Ba4InTaO8 (Cmmm); r²SCAN; absolute value of the nuclear quadrupole coupling constant of tantalum 266 MHz; highest zero-field quadrupole resonance frequency of the Ta nuclei 55.2 MHz
HfNbMn2 (P4/mmm); r²SCAN; average volume of hafnium atoms by Bader partitioning 16.1 Å³; average volume of niobium atoms by Bader partitioning 19.3 Å³; average volume of manganese atoms by Bader partitioning 16.4 Å³
Ba2AuGaN (#11); r2SCAN+rVV10; second-order elastic constant C11 53.5 GPa; second-order elastic constant C12 42.4 GPa; second-order elastic constant C13 21.0 GPa; second-order elastic constant C22 68.9 GPa; second-order elastic constant C23 30.4 GPa; second-order elastic constant C33 42.3 GPa
C7H10Cl2F6N3O4P3 (#4); r2SCAN+rVV10; mean net atomic charge of F from Bader analysis -0.66 e
RhAsSe (Pca21); r²SCAN; average volume of rhodium atoms by Bader partitioning 16.1 Å³; average volume of arsenic atoms by Bader partitioning 17.2 Å³; average volume of selenium atoms by Bader partitioning 19.9 Å³
Ag3PdSc3O8 (C2/m); r²SCAN; mean net atomic charge of Ag from Bader analysis 0.58 e; mean net atomic charge of Pd from Bader analysis 1.45 e; mean net atomic charge of Sc from Bader analysis 2.09 e; mean net atomic charge of O from Bader analysis -1.18 e
PbHF3 (P21/m); r²SCAN; splitting of the top two valence bands 0.00 eV
ScZrRuRh (#99); r²SCAN; small-sphere absorption in water over the 400–700 nm range 14 μm²/μm³; small-sphere absorption in water over the 700–1350 nm range 4.9 μm²/μm³
Hg3Se2S (#9); r2SCAN+rVV10; Hg 5d partial density of states at the Fermi level per eV per Hg atom 0.002; Se 4p partial density of states at the Fermi level per eV per Se atom 0.011; S 3p partial density of states at the Fermi level per eV per S atom 0.009
NaAs (P212121); r²SCAN; mean net atomic charge of Na from Bader analysis 0.83 e; mean net atomic charge of As from Bader analysis -0.83 e
AgAl5 (#47); r²SCAN; average volume of silver atoms by Bader partitioning 20.7 Å³; average volume of aluminum atoms by Bader partitioning 15.3 Å³
MnTi3V2(PO4)6 (#146); r2SCAN+U; second-order elastic constant C11 223 GPa; second-order elastic constant C12 101 GPa; second-order elastic constant C13 86.0 GPa; second-order elastic constant C33 176 GPa; second-order elastic constant C44 64.6 GPa; second-order elastic constant C14 -0.4 GPa
Na(NH3)2Br (#15); HSE06; computed direct gap E_g^dir 5.42 eV; computed E_g (with SOC) 5.27 eV
Am2Br5 (#11); r2SCAN+rVV10; magnetisation μ_0M 0.69 T; spin polarisation P(E_F) 100 %
La5Pb3P (P63/mcm); r²SCAN; shear modulus G 30.0 GPa; Young's modulus of elasticity 75.7 GPa; negative ratio of transverse to axial strain 0.26; ρ 7.55 g cm⁻³; modulus of hydrostatic compression 51.3 GPa; A^U 0.37
Ba3Ni2Zn4 (#12); r²SCAN; Ba 5d partial density of states at the Fermi level per eV per Ba atom 0.96; Ni 3d partial density of states at the Fermi level per eV per Ni atom 0.51; Zn 3d partial density of states at the Fermi level per eV per Zn atom 0.009